First-principles data

Compound	Space group	System	Theory	Result
BN	P6_3/mmc	layered hexagonal phase, uniaxial tensile stress along [10-10], transverse stresses relaxed	r2SCAN+rVV10	lowest phonon frequency (over a small supercell's wavevectors without the translations, negative if imaginary, at 15% tensile strain) 1.84 THz
Ga2O3	C2/m	isostructural with β-Ga2O3, b < c < a setting, β = 104°, uniaxial deformation normal to (010) without Poisson relaxation	r2SCAN meta-GGA	lowest phonon frequency (over a small supercell's wavevectors without the translations, negative if imaginary, at 6% tensile strain) 3.00 THz